Q: What does HSE06+SOC give for hole transport in post-perovskite sodium magnesium fluoride?
A: The Seebeck coefficient S at T = 900 K and doping concentration 1e+18 cm⁻³ is 929 uV/K, the Seebeck coefficient S at T = 900 K and doping concentration 1e+19 cm⁻³ is 730 uV/K, the Seebeck coefficient S at T = 900 K and doping concentration 1e+20 cm⁻³ is 532 uV/K and the Seebeck coefficient S at T = 900 K and doping concentration 1e+21 cm⁻³ is 335 uV/K.

Task: estimate the r2SCAN+SOC result for hole transport in GeOSe (P21/c, #14).
Answer: Seebeck coefficient S at T = 900 K and doping concentration 1e+18 cm⁻³ 777 uV/K, Seebeck coefficient S at T = 900 K and doping concentration 1e+19 cm⁻³ 579 uV/K, Seebeck coefficient S at T = 900 K and doping concentration 1e+20 cm⁻³ 381 uV/K and Seebeck coefficient S at T = 900 K and doping concentration 1e+21 cm⁻³ 188 uV/K

Task: estimate the HSE06+SOC result for electrons in Sc3PbB (Pm-3m).
Answer: Seebeck coefficient S at T = 900 K and doping concentration 1e+18 cm⁻³ 36 uV/K, Seebeck coefficient S at T = 900 K and doping concentration 1e+19 cm⁻³ 35 uV/K, Seebeck coefficient S at T = 900 K and doping concentration 1e+20 cm⁻³ 27 uV/K and Seebeck coefficient S at T = 900 K and doping concentration 1e+21 cm⁻³ -42 uV/K

Q: What does r2SCAN+SOC give for hole transport in beta-PrZnPO (R-3m, #166)?
A: The Seebeck coefficient S at T = 900 K and doping concentration 1e+18 cm⁻³ is 640 uV/K, the Seebeck coefficient S at T = 900 K and doping concentration 1e+19 cm⁻³ is 443 uV/K, the Seebeck coefficient S at T = 900 K and doping concentration 1e+20 cm⁻³ is 247 uV/K and the Seebeck coefficient S at T = 900 K and doping concentration 1e+21 cm⁻³ is 65 uV/K.

Task: estimate the HSE06+SOC result for hole transport in ordered Ge0.4375Si0.5625 (P1, #1).
Answer: Seebeck coefficient S at T = 900 K and doping concentration 1e+18 cm⁻³ 577 uV/K, Seebeck coefficient S at T = 900 K and doping concentration 1e+19 cm⁻³ 426 uV/K, Seebeck coefficient S at T = 900 K and doping concentration 1e+20 cm⁻³ 239 uV/K and Seebeck coefficient S at T = 900 K and doping concentration 1e+21 cm⁻³ 82 uV/K

Task: estimate the HSE06+SOC result for hole transport in ZnAlON (Pmc21, #26).
Answer: Seebeck coefficient S at T = 900 K and doping concentration 1e+18 cm⁻³ 739 uV/K, Seebeck coefficient S at T = 900 K and doping concentration 1e+19 cm⁻³ 541 uV/K, Seebeck coefficient S at T = 900 K and doping concentration 1e+20 cm⁻³ 344 uV/K and Seebeck coefficient S at T = 900 K and doping concentration 1e+21 cm⁻³ 157 uV/K

Q: What does r2SCAN+SOC give for mobile electrons in CrVO4-type indium phosphate?
A: The Seebeck coefficient S at T = 900 K and doping concentration 1e+18 cm⁻³ is -514 uV/K, the Seebeck coefficient S at T = 900 K and doping concentration 1e+19 cm⁻³ is -318 uV/K and the Seebeck coefficient S at T = 900 K and doping concentration 1e+20 cm⁻³ is -140 uV/K.

Q: What does r2SCAN+SOC give for holes in BaAl(BO3)F2 (P63/m) (remark: The holes are so heavy that they may hop rather than move in bands, which the calculation assumes)?
A: The Seebeck coefficient S at T = 900 K and doping concentration 1e+18 cm⁻³ is 874 uV/K, the Seebeck coefficient S at T = 900 K and doping concentration 1e+19 cm⁻³ is 676 uV/K, the Seebeck coefficient S at T = 900 K and doping concentration 1e+20 cm⁻³ is 477 uV/K and the Seebeck coefficient S at T = 900 K and doping concentration 1e+21 cm⁻³ is 278 uV/K.

Q: What does r2SCAN+SOC give for hole transport in Nb2Rh2GaSb (I-42d, #122) (remark: The undoped crystal's own electrons and holes change the coefficient by 10 μV/K or more up to 10¹⁸ per cm³ at 600 K and up to 10¹⁹ at 900 K, and the second set's often at heavier doping and lower temperature too. Those values, of which some even have their sign reversed, hang on the gap, and on giving electrons and holes the same relaxation time. HSE06 gives these bands a gap of 0.91 eV)?
A: The Seebeck coefficient S at T = 900 K and doping concentration 1e+18 cm⁻³ is -115 uV/K, the Seebeck coefficient S at T = 900 K and doping concentration 1e+19 cm⁻³ is 218 uV/K, the Seebeck coefficient S at T = 900 K and doping concentration 1e+20 cm⁻³ is 291 uV/K and the Seebeck coefficient S at T = 900 K and doping concentration 1e+21 cm⁻³ is 148 uV/K.

Q: What does r2SCAN+SOC give for mobile electrons in GeSiS3 (P21/c, #14)?
A: The Seebeck coefficient S at T = 900 K and doping concentration 1e+18 cm⁻³ is -585 uV/K, the Seebeck coefficient S at T = 900 K and doping concentration 1e+19 cm⁻³ is -388 uV/K, the Seebeck coefficient S at T = 900 K and doping concentration 1e+20 cm⁻³ is -202 uV/K and the Seebeck coefficient S at T = 900 K and doping concentration 1e+21 cm⁻³ is -61 uV/K.

Q: What does HSE06+SOC give for mobile electrons in stannite Cu2HgGeS4?
A: The Seebeck coefficient S at T = 900 K and doping concentration 1e+18 cm⁻³ is -408 uV/K, the Seebeck coefficient S at T = 900 K and doping concentration 1e+19 cm⁻³ is -222 uV/K and the Seebeck coefficient S at T = 900 K and doping concentration 1e+20 cm⁻³ is -98 uV/K.

Task: estimate the r2SCAN+SOC result for hole transport in LaY7O12 (I212121, #24).
Answer: Seebeck coefficient S at T = 900 K and doping concentration 1e+18 cm⁻³ 771 uV/K, Seebeck coefficient S at T = 900 K and doping concentration 1e+19 cm⁻³ 573 uV/K, Seebeck coefficient S at T = 900 K and doping concentration 1e+20 cm⁻³ 375 uV/K and Seebeck coefficient S at T = 900 K and doping concentration 1e+21 cm⁻³ 180 uV/K

Task: estimate the r2SCAN+SOC result for hole transport in Cu2HgSnS4 (Pmn21, #31) (remark: The undoped crystal's own electrons and holes change the coefficient by 10 μV/K or more up to 10¹⁹ per cm³ at 300 K, up to 10²⁰ at 600 K and up to 10²⁰ at 900 K, and the second set's often at heavier doping and lower temperature too. Those values, of which some even have their sign reversed, hang on the gap, and on giving electrons and holes the same relaxation time. r2SCAN usually makes a gap too narrow. HSE06 gives these bands a gap of 0.74 eV).
Answer: Seebeck coefficient S at T = 900 K and doping concentration 1e+18 cm⁻³ -71 uV/K, Seebeck coefficient S at T = 900 K and doping concentration 1e+19 cm⁻³ -53 uV/K, Seebeck coefficient S at T = 900 K and doping concentration 1e+20 cm⁻³ 146 uV/K and Seebeck coefficient S at T = 900 K and doping concentration 1e+21 cm⁻³ 157 uV/K

Task: estimate the r2SCAN+SOC result for hole transport in zinc telluride.
Answer: Seebeck coefficient S at T = 900 K and doping concentration 1e+18 cm⁻³ 607 uV/K, Seebeck coefficient S at T = 900 K and doping concentration 1e+19 cm⁻³ 410 uV/K, Seebeck coefficient S at T = 900 K and doping concentration 1e+20 cm⁻³ 222 uV/K and Seebeck coefficient S at T = 900 K and doping concentration 1e+21 cm⁻³ 87 uV/K

Q: What does HSE06+SOC give for hole transport in anti-K2NiF4-type Ca4Sb2O?
A: The Seebeck coefficient S at T = 900 K and doping concentration 1e+18 cm⁻³ is 576 uV/K, the Seebeck coefficient S at T = 900 K and doping concentration 1e+19 cm⁻³ is 380 uV/K, the Seebeck coefficient S at T = 900 K and doping concentration 1e+20 cm⁻³ is 194 uV/K and the Seebeck coefficient S at T = 900 K and doping concentration 1e+21 cm⁻³ is 66 uV/K.

Q: What does HSE06+SOC give for electrons in Cu2MoO4 (Fddd)?
A: The Seebeck coefficient S at T = 900 K and doping concentration 1e+18 cm⁻³ is -817 uV/K, the Seebeck coefficient S at T = 900 K and doping concentration 1e+19 cm⁻³ is -618 uV/K, the Seebeck coefficient S at T = 900 K and doping concentration 1e+20 cm⁻³ is -420 uV/K and the Seebeck coefficient S at T = 900 K and doping concentration 1e+21 cm⁻³ is -224 uV/K.

Task: estimate the HSE06+SOC result for hole transport in ZnPdF6 (R-3, #148).
Answer: Seebeck coefficient S at T = 900 K and doping concentration 1e+18 cm⁻³ 854 uV/K, Seebeck coefficient S at T = 900 K and doping concentration 1e+19 cm⁻³ 656 uV/K, Seebeck coefficient S at T = 900 K and doping concentration 1e+20 cm⁻³ 457 uV/K and Seebeck coefficient S at T = 900 K and doping concentration 1e+21 cm⁻³ 259 uV/K

Task: estimate the HSE06+SOC result for hole transport in ScPSe2S2 (P-1, #2).
Answer: Seebeck coefficient S at T = 900 K and doping concentration 1e+18 cm⁻³ 760 uV/K, Seebeck coefficient S at T = 900 K and doping concentration 1e+19 cm⁻³ 562 uV/K, Seebeck coefficient S at T = 900 K and doping concentration 1e+20 cm⁻³ 364 uV/K and Seebeck coefficient S at T = 900 K and doping concentration 1e+21 cm⁻³ 172 uV/K

Task: estimate the r2SCAN+SOC result for hole transport in germanium diselenide (Ibam, #72) (remark: The undoped crystal's own electrons and holes change the coefficient by 10 μV/K or more up to 10¹⁸ per cm³ at 900 K, and the second set's often at heavier doping and lower temperature too. Those values hang on the gap, and on giving electrons and holes the same relaxation time. r2SCAN usually makes a gap too narrow. HSE06 gives these bands a gap of 1.71 eV).
Answer: Seebeck coefficient S at T = 900 K and doping concentration 1e+18 cm⁻³ 701 uV/K, Seebeck coefficient S at T = 900 K and doping concentration 1e+19 cm⁻³ 567 uV/K, Seebeck coefficient S at T = 900 K and doping concentration 1e+20 cm⁻³ 370 uV/K and Seebeck coefficient S at T = 900 K and doping concentration 1e+21 cm⁻³ 182 uV/K

Task: estimate the r2SCAN+SOC result for mobile electrons in AuNb(PO4)2 (C2/m, #12).
Answer: Seebeck coefficient S at T = 900 K and doping concentration 1e+18 cm⁻³ -754 uV/K, Seebeck coefficient S at T = 900 K and doping concentration 1e+19 cm⁻³ -565 uV/K, Seebeck coefficient S at T = 900 K and doping concentration 1e+20 cm⁻³ -369 uV/K and Seebeck coefficient S at T = 900 K and doping concentration 1e+21 cm⁻³ -193 uV/K

Q: What does HSE06+SOC give for holes in Ga2SbP (P-4m2)?
A: The Seebeck coefficient S at T = 900 K and doping concentration 1e+18 cm⁻³ is 434 uV/K, the Seebeck coefficient S at T = 900 K and doping concentration 1e+19 cm⁻³ is 360 uV/K and the Seebeck coefficient S at T = 900 K and doping concentration 1e+20 cm⁻³ is 200 uV/K.

Q: What does HSE06+SOC give for mobile electrons in Ca2MgSbN (P4/mmm, #123)?
A: The Seebeck coefficient S at T = 900 K and doping concentration 1e+18 cm⁻³ is 14 uV/K, the Seebeck coefficient S at T = 900 K and doping concentration 1e+19 cm⁻³ is -31 uV/K and the Seebeck coefficient S at T = 900 K and doping concentration 1e+20 cm⁻³ is -89 uV/K.

Task: estimate the r2SCAN+SOC result for mobile electrons in antimony trisulfide (C2/m, #12).
Answer: Seebeck coefficient S at T = 900 K and doping concentration 1e+18 cm⁻³ -592 uV/K, Seebeck coefficient S at T = 900 K and doping concentration 1e+19 cm⁻³ -398 uV/K, Seebeck coefficient S at T = 900 K and doping concentration 1e+20 cm⁻³ -212 uV/K and Seebeck coefficient S at T = 900 K and doping concentration 1e+21 cm⁻³ -65 uV/K

Q: What does r2SCAN+SOC give for hole transport in c-hafnium(IV) nitride?
A: The Seebeck coefficient S at T = 900 K and doping concentration 1e+18 cm⁻³ is 672 uV/K, the Seebeck coefficient S at T = 900 K and doping concentration 1e+19 cm⁻³ is 480 uV/K, the Seebeck coefficient S at T = 900 K and doping concentration 1e+20 cm⁻³ is 288 uV/K and the Seebeck coefficient S at T = 900 K and doping concentration 1e+21 cm⁻³ is 133 uV/K.

Q: What does r2SCAN+SOC give for hole transport in ordered Mg0.5Cd0.5Te (P-4m2, #115)?
A: The Seebeck coefficient S at T = 900 K and doping concentration 1e+18 cm⁻³ is 670 uV/K, the Seebeck coefficient S at T = 900 K and doping concentration 1e+19 cm⁻³ is 472 uV/K, the Seebeck coefficient S at T = 900 K and doping concentration 1e+20 cm⁻³ is 279 uV/K and the Seebeck coefficient S at T = 900 K and doping concentration 1e+21 cm⁻³ is 119 uV/K.

Task: estimate the HSE06+SOC result for hole transport in IrGa2 (Cmcm, #63).
Answer: Seebeck coefficient S at T = 900 K and doping concentration 1e+18 cm⁻³ 5 uV/K, Seebeck coefficient S at T = 900 K and doping concentration 1e+19 cm⁻³ 5 uV/K, Seebeck coefficient S at T = 900 K and doping concentration 1e+20 cm⁻³ 5 uV/K and Seebeck coefficient S at T = 900 K and doping concentration 1e+21 cm⁻³ 3 uV/K

Task: estimate the HSE06+SOC result for hole transport in LaAg2BiO2Se2 (P4mm, #99).
Answer: Seebeck coefficient S at T = 900 K and doping concentration 1e+18 cm⁻³ 237 uV/K, Seebeck coefficient S at T = 900 K and doping concentration 1e+19 cm⁻³ 559 uV/K, Seebeck coefficient S at T = 900 K and doping concentration 1e+20 cm⁻³ 372 uV/K and Seebeck coefficient S at T = 900 K and doping concentration 1e+21 cm⁻³ 177 uV/K

Task: estimate the r2SCAN+SOC result for holes in Zn(AsF6)F (Imma).
Answer: Seebeck coefficient S at T = 900 K and doping concentration 1e+18 cm⁻³ 765 uV/K, Seebeck coefficient S at T = 900 K and doping concentration 1e+19 cm⁻³ 566 uV/K, Seebeck coefficient S at T = 900 K and doping concentration 1e+20 cm⁻³ 368 uV/K and Seebeck coefficient S at T = 900 K and doping concentration 1e+21 cm⁻³ 171 uV/K

Task: estimate the HSE06+SOC result for electrons in V2Te2O9 (Fdd2) (remark: The electrons are so heavy that they may hop rather than move in bands, which the calculation assumes).
Answer: Seebeck coefficient S at T = 900 K and doping concentration 1e+18 cm⁻³ -817 uV/K, Seebeck coefficient S at T = 900 K and doping concentration 1e+19 cm⁻³ -618 uV/K, Seebeck coefficient S at T = 900 K and doping concentration 1e+20 cm⁻³ -420 uV/K and Seebeck coefficient S at T = 900 K and doping concentration 1e+21 cm⁻³ -222 uV/K

Task: estimate the HSE06+SOC result for hole transport in ordered ZnSe0.5S0.5 (P-4m2, #115).
Answer: Seebeck coefficient S at T = 900 K and doping concentration 1e+18 cm⁻³ 691 uV/K, Seebeck coefficient S at T = 900 K and doping concentration 1e+19 cm⁻³ 494 uV/K, Seebeck coefficient S at T = 900 K and doping concentration 1e+20 cm⁻³ 302 uV/K and Seebeck coefficient S at T = 900 K and doping concentration 1e+21 cm⁻³ 145 uV/K

Q: What does r2SCAN+SOC give for mobile electrons in InSnF3 (Cm, #8)?
A: The Seebeck coefficient S at T = 900 K and doping concentration 1e+18 cm⁻³ is -743 uV/K, the Seebeck coefficient S at T = 900 K and doping concentration 1e+19 cm⁻³ is -545 uV/K, the Seebeck coefficient S at T = 900 K and doping concentration 1e+20 cm⁻³ is -348 uV/K and the Seebeck coefficient S at T = 900 K and doping concentration 1e+21 cm⁻³ is -161 uV/K.

Task: estimate the r2SCAN+SOC result for electrons in InNbO3 (R-3) (remark: The undoped crystal's own electrons and holes change the coefficient by 10 μV/K or more up to 10¹⁸ per cm³ at 900 K, and the second set's often at heavier doping and lower temperature too. Those values hang on the gap, and on giving electrons and holes the same relaxation time. r2SCAN usually makes a gap too narrow. HSE06 gives these bands a gap of 1.53 eV).
Answer: Seebeck coefficient S at T = 900 K and doping concentration 1e+18 cm⁻³ -360 uV/K, Seebeck coefficient S at T = 900 K and doping concentration 1e+19 cm⁻³ -598 uV/K, Seebeck coefficient S at T = 900 K and doping concentration 1e+20 cm⁻³ -407 uV/K and Seebeck coefficient S at T = 900 K and doping concentration 1e+21 cm⁻³ -208 uV/K